Computed values

PBEsol predicts that the band of the antisymmetric N-H stretch of weakly hydrogen-bonded NH2 bonded to Hf and Si (the lower in wavenumber of 2 such; one mode per cell) at the reacting site after the step N-H* + N-Hf(NH2)3* → (N)2Hf(NH2)2* + NH3 (earlier: HfCl4 binds at N-H and loses Cl as HCl, then NH3 replaces the grafted group's Cl with NH2, releasing HCl (three times)) on (0001) surface of β-Si3N4 bearing 6.0 NH2 and 6.0 NH per square nanometer (lateral cell size 1.5 nm²) (remark: not checked against measurements; the product may have lower forms) has an absolute IR intensity A per cell (E-field perpendicular to the surface) of 7.6 km/mol.
r2SCAN+rVV10 gives the band of the umbrella of CH3 bonded to Si (2 modes per cell) at the reacting site after the step O-H* + SiMe3(OEt) → O-SiMe2(OEt)* + CH4 on a-SiO2 (4.1 OH/nm²) (lateral cell size 1.5 nm²) (remark: not checked against measurements; one small patch, and a learned potential made the glass; the product may have lower forms) an absolute IR intensity A per cell (E-field perpendicular to the surface) of 28 km/mol.
PBEsol predicts that the band of the rock of PH2 bonded to Si (one mode per cell) at the reacting site after the step PH3(g) → PH2* + H* (at the two atoms of one dimer (bare Si and bare Ge)) on bare Si(001)-2×1 (lateral cell size 2.4 nm²) (remark: not checked against measurements; the product may have lower forms) has an absolute IR intensity A per cell (E-field perpendicular to the surface) of 2.3 km/mol.
r2SCAN+rVV10 predicts that the band of the skeletal bend at C bonded to two C, O and Ru (the 4th highest in wavenumber of 4 such; one mode per cell) at the reacting site after the step Cu(acac)2 → Cu(acac)* + acac* on bare Ru(0001) (1.0 nm² cell) (remark: not checked against measurements; the product may have lower forms) has an absolute IR intensity A per cell (E-field perpendicular to the surface) of 0.2 km/mol.
PBEsol predicts that the band of the O-H stretch of weakly hydrogen-bonded OH bonded to Al (one mode per cell) at the reacting site after the step O-H* + MoO2Cl2 → O-MoO2Cl* + HCl on AlN(10-10) slab with a single H adsorbed on every top-layer N and a single OH on every top-layer Al (lateral cell size 0.9 nm²) (remark: not checked against measurements; the product may have lower forms; rough, from few k-points) has an in-plane infrared intensity Ix + Iy per cell of 84 km/mol.
rev-vdW-DF2 predicts that the band of the Ge-S stretch of SH bonded to Ge (one mode per cell) at the reacting site after the step S-H* + MoO2Cl2 → S-MoO2Cl* + HCl on dimerized Ge(100)-(2×1) slab with one Ge–SH and one Ge–H bond per dimer (all Ge–SH on the same side of the row) (lateral cell size 1.3 nm²) (remark: not checked against measurements; the product may have lower forms) has an absolute IR intensity A per cell (E-field perpendicular to the surface) of 3.7 km/mol.
PBEsol predicts that the band of the bend of OH bonded to two Al (mixed with the bend of OH bonded to two Al and Hf; the highest in wavenumber of 3 such; one mode per cell) at the reacting site before the step O-H* + (O)2HfCl2* → (O)3HfCl* + HCl (earlier: HfCl4 binds at O-H and loses Cl as HCl, then the grafted group loses Cl as HCl to another O-H) on hydroxylated (0001) surface of α-Al2O3 at a bridging OH coverage of 15.3 nm⁻² (lateral cell size 1.4 nm²) (remark: not checked against measurements) has an absolute IR intensity A per cell (E-field perpendicular to the surface) of 0.0 km/mol.
rev-vdW-DF2 predicts that the band of the Ga-O stretch of O bonded to Ga and Hf (mixed with the Hf-O stretch of O bonded to Ga and Hf; one mode per cell) at the reacting site after the step O-H* + HfCl4 → O-HfCl3* + HCl on a-InGaZnO4 (6.9 OH/nm²) (lateral cell size 1.2 nm²) (remark: not checked against measurements; one small patch, and a learned potential made the glass; the product may have lower forms) has an absolute IR intensity A per cell (E-field perpendicular to the surface) of 0.3 km/mol.
r2SCAN+rVV10 gives the band of the O-H stretch of weakly hydrogen-bonded OH bonded to Hf and three Mg (the lower in wavenumber of 2 such; one mode per cell) at the reacting site after the step O-H* + Hf(NMe2)4 → O-Hf(NMe2)3* + HNMe2 on hydroxylated MgO(111) at a bridging-OH coverage of 13.1 per nm² (lateral cell size 0.9 nm²) (remark: not checked against measurements; the product may have lower forms) an absolute IR intensity A per cell (E-field perpendicular to the surface) of 1.5 km/mol.
r2SCAN+rVV10 predicts that the band of the N-N stretch of NH2 bonded to N and Rh (mixed with the wag of NH2 bonded to N and Rh; one mode per cell) at the reacting site after the step N2H4 → NHNH2* + H* (N2H4 dissociates at a bond to H) on clean Rh(111) surface (lateral cell size 1.0 nm²) (remark: not checked against measurements; the product may have lower forms) has an absolute IR intensity A per cell (E-field perpendicular to the surface) of 2.9 km/mol.